DFT results

At the r²SCAN level, the Si vacancy on the Hf/Si-terminated (110) surface of FeB-type HfSi (surface reconstruction not considered) (remark: not checked against measurements; uses lower magnetic states in which it wasn't relaxed; another, rearranged cut of this plane is lower; this ideal face wouldn't be stable in equilibrium) shows an E_f,eff (300 °C, stoichiometric bulk reference) of 2.24 eV. According to r2SCAN-D4//ωB97X-D3(BJ), the reaction RuOF4(g) + e⁻ → RuF4(g) + O⁻(g) (remark: not checked against measurements) has a 0 K thermochemical threshold energy of 2.30 eV. At the ωB97M-V//ωB97X-D3(BJ) level, the gas-phase dissociation GaMe(NMe2)⁺ → GaMe + NMe2⁺ (remark: not checked against measurements; a ground state's spin is unsure; the ion is taken intact, though it has a lower isomer) shows an energy of dissociation at 0 K of 4.21 eV. At the r2SCAN+rVV10 level, ZrO2:Al,V (6.25 and 6.25 cat%, respectively) in the monoclinic P21/c phase (stress-free, Zr28Al2V2O64 SQS supercell, one configuration) (remark: not checked against measurements) shows a mean electronic dielectric constant of 4.97. At the r2SCAN+rVV10 level, the reaction SiMe2(nBu)(NMe2) → C8H20NSi* + H* (by C-H scission; SiMe2(nBu)(NMe2) = butyl(dimethylamino)dimethylsilane) on clean Mo(110) surface (1.12 nm² supercell) (remark: crowded by its periodic images) shows a transition-state Bader charge of the reacting Mo atom of 0.23 e, a transition-state Bader charge of the reacting C atom of -1.03 e and a transition-state Bader charge of the reacting H atom of -0.17 e. According to r2SCAN+rVV10, rock salt Al0.75Sc0.25N with Gd on 12.5% of the cation sites (stress-free, one quasi-random Al30Sc12Gd6N48 cell) (remark: not checked against measurements) has an a lattice parameter of 4.338 Å. According to ωB97M-V//r2SCAN+rVV10, the reaction Si2H5* → SiH* + SiH4(g) (elimination from an adsorbed fragment; the group's SiH3 leaves with one of its own H atoms) at the two atoms of one dimer (Si-Si2H5 and Si-H) on otherwise H-covered Si(001)-2×1 (2.36 nm² cell) (remark: not checked against measurements) has a reaction energy to the separated products of 2.01 eV, a reaction energy to the adsorbed products, before desorption of 1.70 eV and a desorption energy of the gaseous product of 0.31 eV. At the r²SCAN level, a Ga atom (neighbours O at 1.82, 1.88, 1.90 and 1.94 Å; nearest metal Zn at 3.00 Å) in amorphous InGaZnO_x (In/Ga/Zn molar ratio 2/1/1) (melt-quench model no. 2, without defects) (remark: not checked against measurements; a learned potential made the glass) shows an initial-state ΔBE(Ga 1s) vs. the Ga mean in the defect-free film of -0.35 eV. According to r2SCAN + Boltzmann transport with a constant relaxation time, Ba2Ge4Pd5 (space group #64) (r²SCAN meta-GGA geometry, axes labelled b, a, c from longest to shortest) (remark: this method missed its lab check on Hall coefficients for a constant mean free path; so anisotropic that a polycrystal's value can lie far from the mean) has an ordinary R_H at 295 K (H ∥ a, low-field limit, negative if electron-like) of -2.81 ×10⁻¹⁰ m³/C, a 295 K ordinary Hall coeff. (low field, B along b, − for electrons, + for holes) of 8.56 ×10⁻¹⁰ m³/C, a low-field ordinary Hall coefficient R_H at 295 K for B ∥ c of 9.51 ×10⁻¹⁰ m³/C and a directional mean of the ordinary Hall coefficient for ω_cτ ≪ 1 at 295 K (R_H < 0 for electrons) of 5.09 ×10⁻¹⁰ m³/C. According to ωB97M-V/SMD//B3LYP-D4, the intermediate in the aqueous cleavage of the Si-O bond of Si(OH)-O at a corner of the cube Si8O12, whose other corners bear H (a cluster model of SiO2) by water (3 further explicit waters, in pure water, associative path; at this point: adduct) has a Wiberg bond order (WBO) of the silicon–oxygen bond to the leaving group of 0.66, a charge of the central Si in Knizia's intrinsic atomic orbital scheme of 1.90 e and an IAO atomic charge on the departing O atom of -1.01 e. At the PBE0-D3(BJ) on r2SCAN+rVV10 geometries level, one NH3 molecule in sp²-bonded amorphous BN (remark: not checked against measurements; the glass is a bond-switching model; for the intact gas, which may also react with the glass; in some cells a lower path may be missing, or the barrier is only a lower bound for its path, or one of the path's saddles is unconfirmed, so the barrier may be too low, or counted from a lower form of the glass) shows a median of E_TS − E_min for diffusion over 5 cells (TS: highest point of the easiest path through the glass, min: lowest-energy site) of 4.24 eV. According to a collision-limit estimate on CCSD(T)//PBE0-D3(BJ), the gas-phase reaction IrCp(C2H4)(CO) → IrCp(C2H4) + CO (remark: not checked against measurements) has an upper bound on log10(k∞/s⁻¹) at 200 °C of -8.9, an upper bound on log10(k∞/s⁻¹) at 300 °C of -4.2 and an upper bound on log10(k∞/s⁻¹) at 400 °C of -0.9. According to HSE06 on r2SCAN+rVV10 geometries, perovskite CaTiO3 with 3 La for Ca and 3 Al for Ti in 8 formula units (one quasi-random cell, stress-free, space group P1) (remark: not checked against measurements) has a calculated band gap E_g of 3.68 eV. At the a collision-limit estimate on CCSD(T)//PBE0-D3(BJ) level, the gas-phase reaction SbH2Ph → SbH2 + Ph (remark: not checked against measurements) shows an upper bound on log10(k∞/s⁻¹) at 200 °C of -13.1, an upper bound on log10(k∞/s⁻¹) at 300 °C of -7.7 and an upper bound on log10(k∞/s⁻¹) at 400 °C of -4.0. At the HISS level, a Ga vacancy near the interface of Al2O3 on GaN(0001) (depth 6.1 Å in GaN, interface 1 = Ga-polar (0001) GaN meeting Al2O3, 4 N nearest neighbours) (remark: one site in one model; the defect moves or rebonds away from this site; a broken-symmetry spin state; the same calculation in HSE06 missed its lab check) shows a defect effective U parameter centered on charge state +2 of -1.09 eV and a defect effective U parameter centered on charge state +1 of 0.89 eV. At the ωB97M-V//ωB97X-D3(BJ) level, the gas-phase ion-pair formation e⁻ + YF → Y⁺ + F⁻ + e⁻ (remark: not checked against measurements; a ground state's spin is unsure; spin-contaminated) shows a 0 K thermochemical threshold energy of 9.69 eV. At the DD-PBE0 + transition-state theory with r2SCAN prefactors level, an O vacancy holding one H in amorphous Ga-Zn oxide (Ga:Zn = 1:1) (mean over sites) (remark: a learned potential made the glass; not checked against measurements) shows a log10 rate constant (s⁻¹) at 100 °C for M–H → M′–H transfer over the lowest barrier, q = +1 of -12.2, a log10 rate constant (s⁻¹) at 250 °C for M–H → M′–H transfer over the lowest barrier, q = +1 of -4.9 and a log10 rate constant (s⁻¹) at 400 °C for M–H → M′–H transfer over the lowest barrier, q = +1 of -0.8. At the HSE06 on r2SCAN geometries level, an O atom (neighbours Ga at 1.86 Å (which has 3 O), Ga at 1.88 Å (4 O), In at 2.08 Å (5 O); 2.97 Å from the defect) at an O vacancy (charge +1; the missing O was bonded to 2 In and 1 Ga; nearest metals Ga at 1.8 Å, In at 2.3 Å, In at 2.4 Å, Ga at 3.2 Å and In at 3.4 Å) in amorphous InGaZnO4 of low density (5.24 g/cm³) (remark: not checked against measurements; a learned potential made the glass; this form is never the stable one in HSE06) shows a ¹⁷O isotropic hyperfine coupling constant of -44.8 MHz, a smallest-magnitude ¹⁷O A-tensor principal component of -36.2 MHz, a principal ¹⁷O hyperfine coupling constant of intermediate magnitude of -36.5 MHz and a largest-magnitude ¹⁷O A-tensor principal component of -61.8 MHz. At the r2SCAN+rVV10 level, a shorted capacitor of tetragonal (P4mm) BaTiO3 (001) between RuO2-ended SrRuO3(001) electrodes (17 cation planes thick, ending in BaO, at -3% biaxial strain, cubic perovskite SrRuO3 strained to fit the film, abrupt single-domain model) (remark: not checked against measurements; sensitive to the k-mesh; sensitive to spin; carriers spilled into the film in r2SCAN+rVV10, so barriers and fields reflect a pinned band edge, not the interface) shows an E_z in the film (+z along the out-of-plane polarization) of -4.3 MV/cm. At the CCSD(T)//ωB97X-D3(BJ) level, gaseous SiCl3(NSi2H6) (name: trichloro(disilylamino)silane) (remark: not checked against measurements) shows an ionisation energy (vertical) of 10.35 eV, an adiabatic ionization energy of 9.65 eV, an adiabatic electron affinity (AEA) of 0.44 eV and a vertical electron detachment energy of the anion of 2.79 eV. At the transition-state theory with Eckart tunneling on ωB97M-V//ωB97X-D3(BJ) level, the reaction of BCl3 with SiH4 to form BCl2SiH3 and HCl in the gas phase (remark: not checked against measurements) shows a log₁₀ of the second-order rate constant (cm³ molecule⁻¹ s⁻¹) in the infinite-pressure limit at 100 °C of -39.0, a log₁₀ of the second-order rate constant (cm³ molecule⁻¹ s⁻¹) in the infinite-pressure limit at 200 °C of -33.4, a log₁₀ of the second-order rate constant (cm³ molecule⁻¹ s⁻¹) in the infinite-pressure limit at 300 °C of -29.6 and a log₁₀ of the second-order rate constant (cm³ molecule⁻¹ s⁻¹) in the infinite-pressure limit at 400 °C of -27.0. According to r2SCAN+rVV10, bis(dimethylamino)dimethylsilane adsorbed on amorphous Ta2O5 with 4.7 OH/nm² (1.27 nm² supercell) (remark: one patch of a glass that a learned potential made; the slab has a lower form) has a μ_cell(after adsorption) − μ_cell(before adsorption), positive for the positive end outward of 0.45 e Å, a zero-point energy (ZPE) contribution to the adsorption energy of 0.07 eV and a ΔS_ads (harmonic, 250 °C, 1 bar) of -234 J/(mol K). According to LAK on r2SCAN geometries, F-43m InAs containing 2.8×10²⁰ cm⁻³ of Si_As defects (1.56% of As sites) (neutral dopant repeated periodically, cell clamped at the dopant-free r2SCAN+rVV10 lattice, SO coupling ignored) (remark: not checked against measurements) has a ΔE_VBM (doped minus undoped, host cores aligned) of 0.063 eV, a spectral weight retained by the valence band edge of 93 %, a Si share of the VB edge of 3.3 %, a ΔE_C on doping (host-core aligned) of 0.046 eV, a Bloch character retained by the conduction band edge of 99 % and a silicon character of the conduction band edge of 0.5 %. According to ωB97M-V/SMD//B3LYP-D4, Si-N bond breaking in silicon nitride (modeled by the cluster Si(NHSiH3)3-NH2) by H2O with assistance from F⁻ in aqueous solution (extra explicit waters: 3, etchant: 1 M, mechanism: associative) (remark: this method missed its lab check; ωB97M-V's Si-N barriers are far below those from measured etch rates) has a gas-phase electronic energy term in the Gibbs free energy barrier ΔG‡ at 25 °C of 42.9 kJ/mol, a continuum solvation component of the Gibbs free energy barrier at 25 °C of -12.2 kJ/mol, a zero-point component ΔE_ZPE of the Gibbs activation energy at 25 °C of 12.3 kJ/mol, a ΔH‡_thermal (25 °C, excl. ZPE) of -4.9 kJ/mol and a contribution of the entropy of activation to ΔG‡ at 25 °C (−TΔS‡) of 65.8 kJ/mol.